Task: estimate the HSEsol result for the Al4CuNi5(1 1 0) surface (#123) (slab thickness = 8.1 Å).
Answer: theoretical band gap 0.00 eV

Q: What does hybrid DFT (HSE06) give for a substitutional Mg impurity at the Mo site (site 1 of 2) in α-nickel molybdate (#12) (1 in every 4 substituted)?
A: The theoretical gap between filled and empty levels is 0.794 eV, the net spin moment of the cell is 6 μB and the largest spin moment on one atom is 1.697 μB.

Q: What does DFT (PBEsol) give for the neutral Pt self-interstitial in Al6CuNiPt2 (#156) (simulation box of 30 atoms)?
A: The density of states within about 0.4 eV of the Fermi level is 0.216 states/eV per atom.

Task: estimate the HISS result for the ZrSc4(1 1 0) surface (#87) (slab thickness = 5.1 Å).
Answer: work function 2.92 eV

Task: estimate the hybrid DFT (HSE06) result for a substitutional Se impurity at the O site (next to 3 Nb) in R-niobium pentoxide (1 in every 30 substituted) (remark: doubtful: the result may have an error that comes from the set-up or the analysis).
Answer: mean distance from the doped site to its 3 nearest neighbours 2.543 Å

Q: What does SOGGA give for Ca substituting for Sn in α-Sn (Fd-3m) (1 in 32)?
A: The substitution energy is 1.12 eV.

Task: estimate the hybrid DFT (HSE06) result for the AlAgMg2S4(1 0 0) surface (#121) (slab thickness = 8.5 Å).
Answer: surface energy 0.87 J/m²

Task: estimate the rSCAN result for the (001) surface of wolframite-type InVO4 (P2/c) (9.8 Å film).
Answer: electron affinity 5.14 eV

Q: What does SevenNet-l3i5 (machine-learned potential) give for a substitutional Sr impurity at the In site in chalcopyrite copper indium sulfide (#122) (1 in every 8 substituted)?
A: The substitution energy is -1.92 eV.

Q: What does DFT (r2SCAN) give for Ba4N4ClF (#5)?
A: The energy of formation is -1.58 eV per atom.

Task: estimate the DFT (r2SCAN) result for a (11-20) film of MoRuGe (about 8 Å thick (on the ordered crystal's own axes), with W for the outermost Ru).
Answer: work function 4.67 eV

Q: What does HSE12 give for the (10-11) surface of karelianite (vanadium sesquioxide) (slab thickness = 6.0 Å)?
A: The largest spin moment on one atom is 1.692 μB.

Q: What does EAM (force field) give for NiPt2Fe3 (#12)?
A: The volume is 12.0 Å³ per atom.

Task: estimate the HSEsol result for the SnVS4(1 1 0) surface (#74) (slab thickness = 4.9 Å) (remark: doubtful).
Answer: electron affinity 5.52 eV

Q: What does MACE-MPA-0 (machine-learned potential) give for the (11-20) surface of TaNbN2 (P-6m2) (8.8 Å film)?
A: The surface energy is 2.57 J/m².

Task: estimate the DFT (r2SCAN) result for NiPt2Fe (#12).
Answer: volume 13.5 Å³ per atom

Q: What does DFT (r2SCAN) give for the (110) surface of MgFeIr2 (Fm-3m) (8.5 Å film)?
A: The density of states within about 0.2 eV of the Fermi level is 0.661 states/eV per atom, the spin polarisation near the Fermi level is -8.86 % and the largest spin moment on one atom is 3.418 μB.

When undoped In2S3 (I41/amd) is measured, the band gap is 2.1 eV.
Q: What does r2SCAN+rVV10 give for Pb substituting for In (site 2 of 3) in In2S3 (I41/amd) (1 in 16)?
A: The theoretical widest gap near the Fermi level is 0.494 eV and the theoretical gap between filled and empty levels is 0.000 eV.

Task: estimate the PBEsol+D3 result for the neutral S self-interstitial in Zn3Cd2S3Se2 (#44) (simulation box of 30 atoms).
Answer: theoretical widest gap near the Fermi level 0.918 eV and theoretical gap between filled and empty levels 0.918 eV

Task: estimate the SOGGA11 result for a neutral O vacancy in CsBiO2 (C2/c) (32-atom cell).
Answer: theoretical widest gap near the Fermi level 1.933 eV and theoretical gap between filled and empty levels 1.933 eV

Task: estimate the DFT (r2SCAN) result for the Nb2ZrHfSi2(1 0 0) surface (#107) (slab thickness = 3.8 Å).
Answer: work function 3.78 eV

Q: What does DFT (LDA) give for Cd3Zn3NiMn (#38)?
A: The net moment is 0.39 μB per atom.

Task: estimate the DFT (r2SCAN) result for GeSi5C5Sn (#3).
Answer: lattice constant a 4.683 Å, lattice constant b 4.676 Å and lattice constant c 7.329 Å

Task: estimate the DFT (LDA) result for Al3ZnAg4Sr2 (#115).
Answer: density of states within about 0.4 eV of the Fermi level 0.544 states/eV per atom